Calculated properties

r2SCAN+rVV10 gives a film of TaAs2 (20-1) on cubic CdS (110) (remark: this method failed a lab check: work of separation) a work of interfacial separation of 0.720 J/m2.
r2SCAN+rVV10 gives a film of Li3P (0001) on InSe (0001) (P63/mmc) a work of interfacial separation of 0.418 J/m2, a shortest nearest-neighbor distance across the interface of 2.63 Å and an interface dipole of -1.34 eV.
r2SCAN+rVV10 predicts that a film of TaNi3 (010) on ZrCoBi (110) (remark: this method failed a lab check: work of separation) has a work of interfacial separation of 3.60 J/m2.
r2SCAN+rVV10 gives a film of Nb2AlC (0001) on KMgF3 (100) (remark: this method failed a lab check: work of separation) a work of interfacial separation of 0.896 J/m2.
r2SCAN+rVV10 gives Mo(110) on Al-ended LiAlO2(101) (γ-LiAlO2 structure) (remark: this method failed a lab check: a work of adhesion's change between two substrates) a work of separation (WoS) of 2.14 J/m2, a work of adhesion (limited to the metal's work of cohesion) of 2.14 J/m2 and an equilibrium contact angle of 111 deg.
r2SCAN+rVV10 gives a film of hexagonal NbN (10-10) on TiO (20-1) a work of interfacial separation of 4.09 J/m2, a shortest nearest-neighbor distance across the interface of 1.99 Å and a work function difference (film minus the substrate) of 2.68 eV.
r2SCAN+rVV10 predicts that Pm-3m SrMnO3(111) on P63/mmc MoS2(0001) has a work of interfacial separation of 0.362 J/m2, a shortest nearest-neighbor distance across the interface of 3.13 Å and an interface dipole of -0.791 eV.
r2SCAN+rVV10 predicts that I4/mmm Pt2Si(101) on P-3m1 Ag2F(10-10) has a work of interfacial separation of 1.52 J/m2, a shortest nearest-neighbor distance across the interface of 2.57 Å and a work function difference (film minus the substrate) of 0.144 eV.
r2SCAN+rVV10 gives a film of PbS (100) on ScN (100) a work of interfacial separation of 0.614 J/m2, a shortest nearest-neighbor distance across the interface of 2.69 Å and an interface dipole of 0.204 eV.
r2SCAN+rVV10 gives a film of AlInN2 (010) [wurtzite (10-10)] on TaON (100) a work of interfacial separation of 0.705 J/m2, a shortest nearest-neighbor distance across the interface of 2.20 Å and an interface dipole of -0.818 eV.
r2SCAN+rVV10 predicts that a film of Ir4Si5 (001) on Ni3Se2 (10-11) has a work of interfacial separation of 2.00 J/m2, a shortest nearest-neighbor distance across the interface of 2.22 Å and a work function difference (film minus the substrate) of -0.275 eV.
r2SCAN+rVV10 gives a film of TiN (100) on Ag3AsS3 (11-20) (remark: this method failed a lab check: work of separation) a work of interfacial separation of 0.854 J/m2.
r2SCAN+rVV10 predicts that a film of SiGe (110) on InGaN2 (100) [wurtzite (11-20)] has a work of interfacial separation of 2.17 J/m2, a shortest nearest-neighbor distance across the interface of 1.72 Å and an interface dipole of 0.931 eV.
r2SCAN+rVV10 predicts that a film of PdCu3 (100) on TiN (100) has a work of interfacial separation of 2.03 J/m2, a shortest nearest-neighbor distance across the interface of 2.24 Å and a work function difference (film minus the substrate) of 2.15 eV.
r2SCAN+rVV10 gives a film of Si (100) on CaWO4 (001) a work of interfacial separation of 0.869 J/m2, a shortest nearest-neighbor distance across the interface of 1.78 Å and an interface dipole of 1.63 eV.
r2SCAN+rVV10 predicts that a film of Au (111) on Ag2BaGeS4 (110), fit 3 (remark: this method failed a lab check: work of separation) has a work of interfacial separation of 1.02 J/m2.